Relaxed structures from a DFT study of the reaction O-Ta(NMe2)3(OH)* + H2O → O-Ta(NMe2)2(OH)2* + HNMe2 (co-reactant's ligand exchange; following O-H* + Ta(NMe2)5 → O-Ta(NMe2)4* + HNMe2 and then O-Ta(NMe2)4* + H2O → O-Ta(NMe2)3(OH)* + HNMe2; the grafted Ta is bonded to one O of the surface) on α-cristobalite SiO2(101) with 4.9 single silanols per nm²

They can include metastable forms, forms that only their symmetry keeps from distorting, and reference structures, such as a clean host or a free molecule. Many lattices were held, and may come from another functional. Learned potentials proposed many of the starting structures, and made any amorphous part.

A slab (4 C, 29 H, 2 N, 66 O, 32 Si and 1 Ta atoms), relaxed in r2SCAN+rVV10 with the first 40 atoms held:
134
Lattice="12.8567 0 0 -2.0524 12.6918 0 0 0 27.5" pbc="T T F"
H 7.08 2.814 6
H 3.353 5.987 6
H -0.375 9.16 6
H 8.755 12.333 6
H 1.73 0.184 6.474
H 10.859 3.357 6.474
H 7.132 6.53 6.474
H 3.405 9.703 6.474
O 5.86 1.102 7.332
O 2.133 4.275 7.332
O 11.262 7.448 7.332
O 7.535 10.621 7.332
Si 6.589 2.542 7.355
Si 2.862 5.715 7.355
Si -0.866 8.888 7.355
Si 8.264 12.061 7.355
Si 2.254 0.294 7.843
O 9.266 0.518 7.774
Si 11.383 3.467 7.843
O 5.539 3.691 7.774
Si 7.656 6.64 7.843
O 1.812 6.864 7.774
Si 3.929 9.813 7.843
O 10.942 10.037 7.774
O 0 2.816 7.898
O 9.129 5.989 7.898
O 5.402 9.162 7.898
O 1.675 12.335 7.898
Si 5.232 0.017 8.345
O 2.383 1.84 8.29
Si 1.505 3.19 8.345
O 11.512 5.013 8.29
Si 10.634 6.363 8.345
O 7.785 8.186 8.29
Si 6.907 9.536 8.345
O 4.058 11.358 8.29
O 7.806 2.577 8.414
O 4.078 5.75 8.414
O 0.351 8.923 8.414
O 9.48 12.096 8.414
Si 10.778 11.241 8.848
Si 9.106 1.718 8.855
O 10.408 2.675 8.864
Si 5.376 4.889 8.855
O 6.679 5.846 8.866
Si 1.652 8.068 8.851
O 2.954 9.023 8.869
O -0.77 12.189 8.868
O 5.265 0.692 9.802
O 1.554 3.827 9.827
O 10.641 6.997 9.831
O 6.905 10.156 9.833
O 8.937 1.126 10.349
O 5.166 4.294 10.342
O 10.566 10.679 10.348
O 1.457 7.521 10.363
O 0.115 2.135 11.218
O 1.862 11.651 11.211
Si 4.645 0.418 11.254
Si 0.898 3.552 11.27
O 9.222 5.344 11.295
Si 10.007 6.76 11.299
O 5.526 8.498 11.345
Si 6.296 9.924 11.311
O 3.563 1.557 11.62
O -0.119 4.756 11.615
O 9.011 7.974 11.666
O 5.27 11.125 11.655
Si 9.437 1.341 11.878
Si 5.683 4.47 11.869
Si 1.96 7.659 11.891
Si -1.758 10.868 11.861
O 7.156 3.839 12.049
O -0.268 10.249 11.998
O 10.913 0.721 12.112
O 3.437 7.064 12.103
O 9.563 2.91 12.235
O 5.828 0.485 12.339
O 5.803 6.03 12.256
Si 1.262 10.623 12.299
O -1.6 12.425 12.276
Si 12.453 1.107 12.365
O 2.045 3.538 12.411
Si 8.68 4.259 12.377
O 11.204 6.76 12.388
Si 4.99 7.412 12.43
O 2.067 9.224 12.362
O 7.502 9.983 12.382
O 8.404 0.566 12.848
Si 3.37 2.683 12.782
O 4.656 3.665 12.834
Si -0.355 5.877 12.762
O 0.925 6.873 12.849
Si 8.806 9.12 12.804
Si 5.061 12.279 12.78
O 10.108 10.085 12.857
O -0.186 1.803 13.827
O 1.507 11.293 13.792
O 8.759 4.858 13.879
O 5.264 7.937 13.932
H 1.103 12.159 13.95
H 0.722 1.787 14.165
O 3.043 1.955 14.193
H 9.623 5.112 14.224
O -0.672 5.162 14.186
O 4.721 11.647 14.207
H -0.427 4.234 14.277
O 8.612 8.5 14.284
H 2.645 9.194 14.293
H 4.606 8.496 14.398
H 7.748 8.11 14.465
H 3.767 1.493 14.705
H 5.73 1.052 15.041
O 3.219 9.425 15.037
O 4.969 0.565 15.378
Ta 3.345 11.29 15.596
H 6.27 10.733 15.711
H -0.162 10.37 16.199
H 1.214 9.248 16.324
N 1.683 11.273 16.708
H 2.212 0.049 16.824
C 0.761 10.141 16.752
C 6.075 10.847 16.776
N 4.664 11.145 17.027
H 6.712 11.651 17.165
H 6.354 9.917 17.288
H 3.807 0.573 17.399
C 1.068 12.422 17.358
H 0.476 9.922 17.789
H 0.763 12.157 18.38
C 4.412 11.27 18.455
H 3.363 11.494 18.643
H 5.03 12.069 18.885
H 4.667 10.335 18.972

A slab (4 C, 29 H, 2 N, 66 O, 32 Si and 1 Ta atoms), relaxed in r2SCAN+rVV10 with the first 40 atoms held:
134
Lattice="12.8567 0 0 -2.0524 12.6918 0 0 0 27.5" pbc="T T F"
H 7.08 2.814 6
H 3.353 5.987 6
H -0.375 9.16 6
H 8.755 12.333 6
H 1.73 0.184 6.474
H 10.859 3.357 6.474
H 7.132 6.53 6.474
H 3.405 9.703 6.474
O 5.86 1.102 7.332
O 2.133 4.275 7.332
O 11.262 7.448 7.332
O 7.535 10.621 7.332
Si 6.589 2.542 7.355
Si 2.862 5.715 7.355
Si -0.866 8.888 7.355
Si 8.264 12.061 7.355
Si 2.254 0.294 7.843
O 9.266 0.518 7.774
Si 11.383 3.467 7.843
O 5.539 3.691 7.774
Si 7.656 6.64 7.843
O 1.812 6.864 7.774
Si 3.929 9.813 7.843
O 10.942 10.037 7.774
O 0 2.816 7.898
O 9.129 5.989 7.898
O 5.402 9.162 7.898
O 1.675 12.335 7.898
Si 5.232 0.017 8.345
O 2.383 1.84 8.29
Si 1.505 3.19 8.345
O 11.512 5.013 8.29
Si 10.634 6.363 8.345
O 7.785 8.186 8.29
Si 6.907 9.536 8.345
O 4.058 11.358 8.29
O 7.806 2.577 8.414
O 4.078 5.75 8.414
O 0.351 8.923 8.414
O 9.48 12.096 8.414
Si 10.779 11.241 8.849
Si 9.106 1.718 8.854
O 10.408 2.676 8.864
Si 5.377 4.889 8.854
O 6.679 5.846 8.866
Si 1.652 8.068 8.851
O 2.954 9.023 8.869
O -0.77 12.19 8.868
O 5.26 0.683 9.807
O 1.554 3.829 9.825
O 10.641 6.999 9.831
O 6.903 10.161 9.832
O 8.937 1.126 10.348
O 5.169 4.291 10.34
O 10.57 10.678 10.349
O 1.457 7.519 10.362
O 0.119 2.135 11.216
O 1.857 11.657 11.245
Si 4.642 0.423 11.262
Si 0.896 3.556 11.268
O 9.22 5.348 11.293
Si 10.006 6.763 11.297
O 5.517 8.506 11.338
Si 6.291 9.929 11.309
O 3.566 1.568 11.622
O -0.127 4.755 11.61
O 9.01 7.978 11.663
O 5.269 11.133 11.657
Si 9.441 1.344 11.875
Si 5.687 4.475 11.866
Si 1.961 7.655 11.891
Si -1.757 10.869 11.864
O -0.269 10.247 12.011
O 10.916 0.723 12.109
O 7.157 3.84 12.051
O 3.437 7.059 12.1
O 9.566 2.913 12.229
O 5.811 6.037 12.241
O 5.829 0.498 12.344
Si 1.261 10.615 12.322
O -1.599 12.426 12.277
Si 12.456 1.108 12.363
O 2.043 3.549 12.409
Si 8.682 4.261 12.376
O 11.203 6.763 12.387
Si 4.99 7.413 12.422
O 2.068 9.218 12.364
O 7.496 9.983 12.382
O 8.408 0.572 12.847
Si 3.37 2.697 12.78
O 4.655 3.68 12.834
Si -0.357 5.876 12.759
O 0.926 6.867 12.847
Si 8.802 9.122 12.802
Si 5.063 12.288 12.78
O 10.101 10.09 12.856
O -0.186 1.807 13.825
O 1.501 11.26 13.826
O 8.766 4.859 13.878
O 5.267 7.936 13.924
H 1.103 12.127 13.992
H 0.721 1.79 14.165
O 3.041 1.976 14.195
H 9.632 5.109 14.219
O -0.676 5.159 14.181
O 4.721 11.663 14.21
H -0.434 4.229 14.269
O 8.608 8.499 14.28
H 4.601 8.488 14.391
H 2.626 9.158 14.357
H 7.749 8.094 14.454
H 3.756 1.494 14.694
H 5.685 0.994 14.97
O 3.249 9.397 15.056
O 4.948 0.525 15.377
Ta 3.382 11.266 15.617
H 6.181 10.385 15.653
H 3.144 0.581 16.71
C 6.07 10.603 16.715
H -0.181 12.021 16.656
N 1.794 11.3 16.821
N 4.721 11.075 17.023
H 6.816 11.361 16.988
H 0.482 9.654 17.072
C 0.788 12.303 17.098
H 2.199 9.272 17.298
H 6.287 9.69 17.285
C 1.437 10.035 17.463
H 0.627 12.399 18.181
C 4.564 11.34 18.443
H 1.322 10.182 18.545
H 3.556 11.692 18.655
H 5.279 12.108 18.77
H 4.76 10.432 19.03

A slab (4 C, 29 H, 2 N, 66 O, 32 Si and 1 Ta atoms), relaxed in r2SCAN+rVV10 with the first 40 atoms held:
134
Lattice="12.8567 0 0 -2.0524 12.6918 0 0 0 27.5" pbc="T T F"
H 7.08 2.814 6
H 3.353 5.987 6
H -0.375 9.16 6
H 8.755 12.333 6
H 1.73 0.184 6.474
H 10.859 3.357 6.474
H 7.132 6.53 6.474
H 3.405 9.703 6.474
O 5.86 1.102 7.332
O 2.133 4.275 7.332
O 11.262 7.448 7.332
O 7.535 10.621 7.332
Si 6.589 2.542 7.355
Si 2.862 5.715 7.355
Si -0.866 8.888 7.355
Si 8.264 12.061 7.355
Si 2.254 0.294 7.843
O 9.266 0.518 7.774
Si 11.383 3.467 7.843
O 5.539 3.691 7.774
Si 7.656 6.64 7.843
O 1.812 6.864 7.774
Si 3.929 9.813 7.843
O 10.942 10.037 7.774
O 0 2.816 7.898
O 9.129 5.989 7.898
O 5.402 9.162 7.898
O 1.675 12.335 7.898
Si 5.232 0.017 8.345
O 2.383 1.84 8.29
Si 1.505 3.19 8.345
O 11.512 5.013 8.29
Si 10.634 6.363 8.345
O 7.785 8.186 8.29
Si 6.907 9.536 8.345
O 4.058 11.358 8.29
O 7.806 2.577 8.414
O 4.078 5.75 8.414
O 0.351 8.923 8.414
O 9.48 12.096 8.414
Si 10.779 11.241 8.848
Si 9.106 1.718 8.855
O 10.408 2.676 8.864
Si 5.377 4.889 8.854
O 6.679 5.846 8.867
Si 1.652 8.068 8.851
O 2.954 9.024 8.87
O -0.77 12.19 8.868
O 5.261 0.683 9.807
O 1.553 3.829 9.826
O 10.641 6.997 9.831
O 6.9 10.163 9.832
O 8.937 1.125 10.348
O 5.169 4.29 10.34
O 10.567 10.679 10.348
O 1.458 7.515 10.36
O 0.118 2.134 11.216
O 1.856 11.654 11.237
Si 4.641 0.419 11.261
Si 0.896 3.555 11.268
O 9.221 5.347 11.296
Si 10.007 6.762 11.298
O 5.521 8.501 11.335
Si 6.291 9.927 11.31
O 3.565 1.565 11.62
O -0.126 4.754 11.614
O 9.011 7.977 11.664
O 5.265 11.125 11.668
Si 9.44 1.342 11.875
Si 5.687 4.472 11.865
Si 1.963 7.654 11.889
Si -1.757 10.868 11.862
O -0.27 10.244 12.004
O 10.915 0.72 12.109
O 7.158 3.837 12.051
O 3.439 7.057 12.1
O 9.567 2.911 12.229
O 5.813 6.034 12.243
O 5.826 0.492 12.346
Si 1.26 10.612 12.315
O -1.598 12.425 12.277
Si 12.455 1.106 12.363
O 2.044 3.547 12.409
Si 8.682 4.258 12.376
O 11.203 6.763 12.389
Si 4.993 7.411 12.421
O 2.069 9.217 12.358
O 7.497 9.983 12.381
O 8.406 0.57 12.846
Si 3.37 2.694 12.778
O 4.656 3.676 12.833
Si -0.356 5.877 12.761
O 0.927 6.869 12.847
Si 8.803 9.122 12.801
Si 5.06 12.287 12.785
O 10.101 10.091 12.856
O -0.188 1.804 13.825
O 1.498 11.257 13.819
O 8.765 4.852 13.881
O 5.273 7.936 13.922
H 1.094 12.121 13.985
H 0.721 1.792 14.162
O 3.04 1.974 14.193
H 9.631 5.109 14.22
O -0.673 5.164 14.186
O 4.723 11.672 14.222
H -0.43 4.234 14.275
O 8.606 8.499 14.28
H 4.606 8.492 14.386
H 2.631 9.153 14.365
H 7.742 8.103 14.451
H 3.751 1.489 14.693
O 3.273 9.39 15.046
H 5.678 1.012 15.071
O 4.924 0.51 15.403
Ta 3.386 11.259 15.622
H 6.243 10.512 15.706
H -0.24 11.786 16.45
H 2.982 0.441 16.573
C 6.088 10.687 16.77
N 1.764 11.22 16.781
H 0.59 9.461 16.945
N 4.709 11.089 17.045
C 0.668 12.149 16.959
H 6.788 11.466 17.098
H 6.324 9.765 17.316
H 2.301 9.252 17.359
C 1.457 9.941 17.419
H 0.417 12.252 18.024
H 1.217 10.099 18.479
C 4.497 11.297 18.469
H 3.472 11.611 18.66
H 5.178 12.073 18.845
H 4.702 10.375 19.029

A slab (4 C, 29 H, 2 N, 66 O, 32 Si and 1 Ta atoms), relaxed in r2SCAN+rVV10 with the first 40 atoms held:
134
Lattice="12.8567 0 0 -2.0524 12.6918 0 0 0 27.5" pbc="T T F"
H 7.08 2.814 6
H 3.353 5.987 6
H -0.375 9.16 6
H 8.755 12.333 6
H 1.73 0.184 6.474
H 10.859 3.357 6.474
H 7.132 6.53 6.474
H 3.405 9.703 6.474
O 5.86 1.102 7.332
O 2.133 4.275 7.332
O 11.262 7.448 7.332
O 7.535 10.621 7.332
Si 6.589 2.542 7.355
Si 2.862 5.715 7.355
Si -0.866 8.888 7.355
Si 8.264 12.061 7.355
Si 2.254 0.294 7.843
O 9.266 0.518 7.774
Si 11.383 3.467 7.843
O 5.539 3.691 7.774
Si 7.656 6.64 7.843
O 1.812 6.864 7.774
Si 3.929 9.813 7.843
O 10.942 10.037 7.774
O 0 2.816 7.898
O 9.129 5.989 7.898
O 5.402 9.162 7.898
O 1.675 12.335 7.898
Si 5.232 0.017 8.345
O 2.383 1.84 8.29
Si 1.505 3.19 8.345
O 11.512 5.013 8.29
Si 10.634 6.363 8.345
O 7.785 8.186 8.29
Si 6.907 9.536 8.345
O 4.058 11.358 8.29
O 7.806 2.577 8.414
O 4.078 5.75 8.414
O 0.351 8.923 8.414
O 9.48 12.096 8.414
Si 1.653 8.068 8.848
Si 10.778 11.241 8.847
Si 9.107 1.718 8.856
O 10.409 2.676 8.866
Si 5.376 4.889 8.855
O 6.679 5.846 8.868
O 2.953 9.024 8.87
O -0.77 12.19 8.869
O 5.256 0.691 9.806
O 1.548 3.838 9.821
O 10.647 6.997 9.831
O 6.906 10.156 9.835
O 5.164 4.289 10.341
O 10.565 10.677 10.345
O 8.945 1.128 10.353
O 1.46 7.51 10.356
O 0.144 2.124 11.217
O 1.872 11.648 11.229
Si 4.653 0.416 11.266
Si 0.902 3.556 11.266
O 9.234 5.335 11.289
Si 10.013 6.754 11.297
O 5.532 8.49 11.341
Si 6.303 9.915 11.314
O -0.133 4.741 11.622
O 3.57 1.547 11.655
O 9.013 7.964 11.667
O 5.275 11.112 11.671
Si 9.452 1.338 11.881
Si 5.692 4.463 11.864
Si 1.972 7.643 11.882
Si -1.749 10.86 11.855
O 7.164 3.828 12.033
O -0.26 10.235 11.982
O 10.931 0.725 12.112
O 3.447 7.048 12.096
O 9.57 2.905 12.246
O 5.818 6.022 12.249
O 5.846 0.483 12.341
O 2.08 9.208 12.35
Si 1.268 10.603 12.296
O -1.588 12.414 12.278
Si 12.475 1.101 12.366
O 2.063 3.57 12.39
Si 8.684 4.254 12.371
O 11.208 6.758 12.39
Si 5 7.4 12.426
O 7.512 9.973 12.382
Si 3.368 2.701 12.788
O 4.671 3.661 12.84
Si -0.351 5.872 12.763
O 0.934 6.861 12.84
Si 8.815 9.111 12.804
Si 5.076 12.272 12.789
O 8.425 0.553 12.851
O 10.119 10.075 12.852
O -0.156 1.798 13.825
O 1.502 11.243 13.803
O 8.748 4.865 13.869
O 5.277 7.918 13.928
H 1.108 12.109 13.978
H 0.759 1.806 14.146
O 2.99 2.017 14.208
H 9.606 5.144 14.21
O -0.658 5.174 14.197
O 4.728 11.661 14.224
H -0.426 4.242 14.289
O 8.633 8.493 14.285
H 2.677 9.167 14.265
H 4.63 8.491 14.395
H 7.766 8.115 14.476
H 3.669 1.503 14.722
H 5.585 0.986 14.922
O 3.236 9.398 15.02
O 4.864 0.503 15.345
Ta 3.332 11.26 15.589
H 1.024 9.189 16.046
H 6.169 12.198 15.987
H -0.255 10.411 16.241
C 0.687 10.025 16.659
N 1.702 11.064 16.726
C 5.975 11.781 16.973
N 4.626 11.224 17.054
H 6.72 10.999 17.17
H 0.376 12.636 17.246
C 1.282 12.135 17.62
H 4.116 0.196 17.725
H 0.463 9.646 17.666
H 6.105 12.568 17.728
H 3.384 10.246 18.442
C 4.392 10.651 18.372
H 5.109 9.842 18.564
H 1.048 11.729 18.614
H 4.53 11.41 19.155
